Calculated properties

1. amorphous InZnO_x (In/Zn = 1/3), O atom (bonded to 4 Zn; 3.87 Å from the defect) at interstitial H (charge +1; as a hydroxyl; nearest metals Zn at 2.4 Å, Zn at 2.4 Å, Zn at 2.6 Å, In at 2.6 Å and In at 2.9 Å): r²SCAN (remark: not checked against measurements; a learned potential made the glass; without the cell's charged background, about 0.2 eV higher per unit of positive charge; with the core hole its sign may differ) initial-state chemical shift of the O 1s binding energy from its mean in the defect-free film 0.13 eV, O 1s binding energy shift in the initial-state approximation, relative to the same atom without the defect 0.00 eV
2. F2 on Si(111) whose top Si atoms each carry one CH3, coverage 0.87 per nm², reacted: split into CH3F (with CH3 from the surface, unbound) and F (on Si), 1 F-F bond opened: r2SCAN+rVV10 total Bader charge on the initial adsorbate atoms -1.57 e, E_vac(after adsorption) − E_vac(before adsorption) 0.10 eV
3. hydroxylated α-cristobalite SiO2(101) (4.9 OH/nm², single silanols), etch step (*O)3SiF + H2O(g) → (*O)2SiF(OH) + *OH (H2O breaking the Si-O back bond; biaxially strained by +4%), 1.76 nm² slab model: HSE06-D3(BJ)//r2SCAN+rVV10 (remark: the reference surface relaxed to a lower form) theoretical gap between the highest occupied and lowest unoccupied levels of the thin slab before reaction, including surface states 7.54 eV, highest occupied orbital energy of the initial slab on the absolute vacuum scale -9.09 eV, pre-reaction lowest unoccupied energy level of the slab with respect to vacuum -1.54 eV, theoretical electronic band gap of the thin slab in the transition structure, with surface states included 7.38 eV, theoretical electronic band gap of the product-adsorbed thin slab, with surface states included 7.44 eV
4. H-terminated Si(001)-(2×1) under +3.0% biaxial strain, neutral Pb atom on Si's site, lateral cell area of 2.51 nm²: HSE06-D3(BJ)//r2SCAN+rVV10 (remark: r2SCAN+rVV10 missed its lab check) energy change on moving the atom from the ninth to the sixth layer -0.02 eV
5. HfSiO4 (I41/amd), Y on Hf's site next to a vacancy of O, in its lowest form at each charge: r²SCAN (remark: not checked against measurements) trace of the relaxation volume tensor for q = -1, EF at the VBM 4.8 Å3, relaxation volume ΔV_rel of the -1 charge state, Fermi energy at the conduction band edge 0.8 Å3, rate of change of the formation energy with equibiaxial tensile strain in (001), charge -1, Fermi level at the top of the valence band -97 meV/%, rate of change of the formation energy with uniaxial-stress tensile strain along [100], q = -1, Fermi energy at the valence band edge, lowest value over orientations -64 meV/%, maximum strain derivative of the defect formation energy over orientations, uniaxial tension along [100], charge state -1, Fermi level at the VBM -28 meV/%
6. H-terminated Ge(110) (one H per surface Ge atom), etch step (*Ge)(*GeH)Ge(OH)2 + H2O(g) + H2O(g) → (*GeH)Ge(OH)3 + *GeH + H2O(g) (H2O breaking the Ge-Ge back bond, with a second H2O as the proton's relay; once the site has reacted with 1 H2O), 1.36 nm² slab model: transition-state theory on rev-vdW-DF2//r2SCAN+rVV10 (remark: r2SCAN+rVV10 missed its lab check on barriers) decadic logarithm of the barrier-crossing rate constant in s⁻¹ from the adsorbed state at 25 °C -0.7, decadic logarithm of the barrier-crossing rate constant in s⁻¹ from the adsorbed state at 250 °C 5.1, decadic logarithm of the barrier-crossing rate constant in s⁻¹ from the adsorbed state at 600 °C 8.2
7. polar o-HfO2 with 6.25% of the cations replaced by Eu and 1.56% of the O sites left vacant as compensation, all stresses relaxed to zero, one SQS model Hf30Eu2O63, homogeneous (not domain-wall) switching with polar and spacer layers swapped: HSE06 on r2SCAN+rVV10 geometries (remark: not checked against measurements; may be too low, as this method's own top may lie elsewhere; another path to the same state is lower) energy barrier for polarization reversal 50.4 meV per formula unit
8. uncovered (110) face of tantalum, C atom (bonded to 2 C and N, and to Ta of the surface) of intact adsorbed aniline, θ = 0.81 nm⁻²: RPBE ΔSCF on r2SCAN+rVV10 geometries (remark: its lab check passed, but had no case like this) binding energy of the C 1s photoemission line (zero at the Fermi level, calibrated using one measured line) 285.99 eV
9. amorphous mixed oxide of indium, gallium and zinc in the atomic proportions 5:1:6, O atom (bonded to 2 In, 1 Ga and 1 Zn; 3.20 Å from the defect) at an O vacancy (charge +2; the missing O was bonded to 1 In and 3 Zn; nearest metals Zn at 2.2 Å, In at 2.3 Å, Zn at 2.3 Å, Zn at 2.9 Å and Zn at 3.7 Å): HSE06 on r2SCAN geometries (remark: such values missed their lab check; a learned potential made the glass; includes a lasting rearrangement of the glass) NQCC C_Q for ¹⁷O -1.63 MHz
10. ferroelectric LiNbO3 (R3c), Au on Li's site: DD-RSH-CAM (remark: spin-orbit coupling matters here, and is left out; less sure for a partly filled d or f shell) ε(+4/+2) − Ev 2.40 eV, Ec − ε(+4/+2) 3.79 eV, ε(+2/0) − Ev 2.96 eV, Ec − ε(+2/0) 3.23 eV
11. cubic SrTiO3 (Pm-3m), K on Sr's site: r²SCAN (remark: the perfect host is probably unstable at 0 K) QTAIM charge of the K atom with the defect in the -1 charge state 0.82 e
12. elementary step *SiHCl → *SiH + *Cl on the Ni/Si-terminated (010) facet of NiSi in the cell setting with b < a < c: RPBE//rev-vdW-DF2 (remark: the saddle is mainly another motion than the bond's breaking) activation barrier relative to the adsorbed reactant 0.49 eV
13. IrSi (Pnma), vanadium substitutional on iridium: optB86b-vdW on r2SCAN geometries (remark: not checked against measurements) defect formation energy of dissolved V, chemical potentials fixed by bulk V and bulk Ir 0.67 eV
14. non-crystalline GeO2, reaction Ge-O + HCl → Ge-Cl + H-O of one molecule with one Ge-O bond, one typical bond, r = 1.74 Å, θ(Ge–O–Ge) = 127°, nearest neighbors of attacked Ge: 4 O, of leaving O: 2 Ge: r2SCAN+rVV10 (remark: this method missed its lab check on reaction energies; a learned potential made the glass; the attacked bond doesn't fully break) energy of reaction from the separated gas molecule and glass, negative when energetically favored 0.20 eV
15. interstitial F near the a-HfO2/a-InGaZn4O7 interface, 6.1 Å into the amorphous InGaZn4O7 from interface 1, bonded to 1 In + 1 Zn at charge -1: HSE (remark: one site in one model; shallow levels aren't counted) lowest-formation-energy charge state across the whole amorphous InGaZn4O7 band gap -1 e
16. bare C54-TiSi2(001), N atom (bonded to 2 C and Zr, and to Ti of the surface; one of 3 alike) of intact adsorbed Zr(NMe2)4, coverage 0.64 per nm²: r2SCAN+rVV10 (remark: the thin slab distorts; the surface is metastable, as it has a lower form; a bond of the surface opens) shortest N–C bond length 1.47 Å, maximum N–C bond length 1.48 Å, length of the N–Zr bond 2.26 Å, nitrogen–titanium bond distance to the surface 2.18 Å, z − z(top heavy atom of the adsorbate-free surface) 2.2 Å
17. a free-standing (010) film of 6 cation layers cut from polar orthorhombic (Pca21) HfO2, polar axis c, with 2 NH3 taken up on each face per 26 Å² cell: PBEsol on r2SCAN+rVV10 geometries (remark: not checked against measurements; the bare film is only metastable) energy of adsorption on the initially bare film, per NH3 (negative when energetically favoured) -1.296 eV
18. interstitial Y atom in hydrogenated amorphous silicon containing 10 at.% hydrogen, q = +1, average of the lowest-energy sites of the cells: r²SCAN (remark: a learned potential made the glass) net spin magnetization 0.0 μ_B
19. uncovered (110) face of molybdenum, N atom (in C2H6N; bonded to 2 C, and to 2 Mo of the surface) of reacted W(NtBu)2(NMe2)2 (split into C10H24N3W (on Mo) and C2H6N (on Mo)), θ = 0.65 nm⁻²: r2SCAN ΔSCF on r2SCAN+rVV10 geometries (remark: not checked against measurements; other products may be lower) core-level N 1s binding-energy shift (relative to N bonded to 2 C and W in gaseous W(NtBu)2(NMe2)2, after adding the adsorbate-free surface's work function) -0.21 eV, initial-state part of the N 1s shift (relative to N bonded to 2 C and W in gaseous W(NtBu)2(NMe2)2, after adding the adsorbate-free surface's work function) 1.86 eV, final-state (screening) part of the N 1s shift (relative to N bonded to 2 C and W in gaseous W(NtBu)2(NMe2)2, after adding the adsorbate-free surface's work function) -2.07 eV
20. corundum (Al2O3), Mg_Al–Ga_Al center, charge 0, spin 1/2, about C1 symmetry, nucleus: Al with 6 O at 1.83 to 2.00 Å, 1.95 Å from the atom with the most spin: HSE e²qQ/h of ²⁷Al 3.67 MHz, asymmetry parameter η 0.58, local spin population from Voronoi analysis -0.006 electrons, atomic s spin population ρs (PAW sphere) -0.002 electrons, local p-channel spin population (PAW-sphere projection) -0.003 electrons, d-orbital spin population in the atom's PAW sphere -0.002 electrons
21. gaseous Nb(NH2)3, name: triamidoniobium: G0W0@ωB97X-D3(BJ)//ωB97X-D3(BJ) (remark: not checked against measurements) negative of the energy of occupied level 7 relative to vacuum, counted from the highest, degenerate levels grouped 15.6 eV, negative of the energy of occupied level 8 relative to vacuum, counted from the highest, degenerate levels grouped 16.0 eV, negative of the energy of occupied level 9 relative to vacuum, counted from the highest, degenerate levels grouped 25.3 eV, negative of the energy of occupied level 10 relative to vacuum, counted from the highest, degenerate levels grouped 25.6 eV, negative of the energy of occupied level 11 relative to vacuum, counted from the highest, degenerate levels grouped 38.8 eV
22. the aqueous equilibrium [Ti(C2H4NO2)2(OH)2] ⇌ [TiO(C2H4NO2)2(OH)]⁻ + H⁺, ligand, in any protonation state: glycinate: DLPNO-CCSD(T)/CBS//B3LYP-D4 plus ωB97M-V/SMD solvation with no outer waters and a literature proton hydration energy (remark: the same calculation in ωB97M-V/SMD missed its lab check; the method's mean absolute error on like measurements is 4.4 log units) acid dissociation exponent at 25 °C 2.6
23. Ga(OH)2(H2O)-AsH2 GaAs cluster at the second transition state of aqueous H2O2 oxidation of its Ga-As bond, 3 further explicit waters, etchant at 1 mol/L, multistep oxidation; at this point: Ga-O forms, As-O forms, Ga-As breaks and O-O breaks: B3LYP-D4/C-PCM distance between the central Ga and the leaving As 2.471 Å, magnitude of the imaginary vibrational frequency 498 cm^-1, internuclear distance of the nascent Ga–O bond 3.133 Å, angle θ between the incipient bond and the bond to the leaving group (LG) 111 deg
24. luzonite-type Ga0.75Al0.25As, K_i, ordered structure, atoms exchanged with the bulk elements: rev-vdW-DF2 with HSE06 band edges (remark: a lower state may be missing; not checked against measurements) defect formation enthalpy with the Fermi energy at midgap 2.40 eV, lowest-formation-energy charge state at midgap 1 e